Computed values

DFT-PBEsol gives O12Sn3SrTi4 in Amm2 (-0.5% uniaxial strain along [010]) a strain energy per atom of 0.117 meV/atom and a tension-positive uniaxial stress of -0.631 GPa.
DFT-PBEsol predicts that As4Ga4In3Sb3 in R3m (-3% biaxial strain in the (10-10) plane) has a strain energy per atom of 17.44 meV/atom and a mean in-plane stress (negative in compression) of -3.354 GPa.
SevenNet-0+D3(BJ) (machine-learned potential) gives NaS2Sc in R-3m (-3% uniaxial strain along [11-20]) a strain energy per atom of 4.878 meV/atom and a tension-positive uniaxial stress of -2.717 GPa.
SevenNet-l3i5 (machine-learned potential) gives MnSb4Se8 in R-3m (+1.6% biaxial strain in the (0001) plane) a strain energy per atom of 2.652 meV/atom and a mean in-plane stress (negative in compression) of 0.968 GPa.
PET-OMat-S (machine-learned potential) predicts that MoNb2P5Ta2 in P-6m2 (-1.5% uniaxial strain along [11-20]) has a strain energy per atom of 2.269 meV/atom and a tension-positive uniaxial stress of -3.248 GPa.
DFT-PBEsol predicts that Li4SiGeS6 in Cm (+3% biaxial strain in the (001) plane) has a strain energy per atom of 6.971 meV/atom and a mean in-plane stress (negative in compression) of 1.964 GPa.
DFT-PBEsol gives Pb4SSe4Sr in Immm (-2% biaxial strain in the (100) plane) a strain energy per atom of 7.509 meV/atom and a mean in-plane stress (negative in compression) of -2.157 GPa.
DFT-HSE06 gives Rh7Ti in Fm-3m (-1% biaxial strain in the (110) plane) a strain energy per atom of 4.762 meV/atom and a mean in-plane stress (negative in compression) of -5.748 GPa.
MACE-MPA-0 (machine-learned potential) gives Co3Nb2Ru in R-3m (+3% biaxial strain in the (0001) plane) a strain energy per atom of 23.50 meV/atom and a mean in-plane stress (negative in compression) of 8.870 GPa.
DFT-PBEsol gives RbKH2I4 in I422 (+3% uniaxial strain along [100]) a strain energy per atom of 1.216 meV/atom and a tension-positive uniaxial stress of 0.397 GPa.
r²SCAN+rVV10 predicts that delta-Ni2Si (-1.5% biaxial strain in the (100) plane) (remark: doubtful) has a strain energy per atom of 5.008 meV/atom.
r²SCAN+D3(BJ) gives C10H10Br4N2Pt in C2/m (+3% shear strain between [001] and [010]) a strain energy per atom of 0.015 meV/atom and a stress in shear of 0.010 GPa.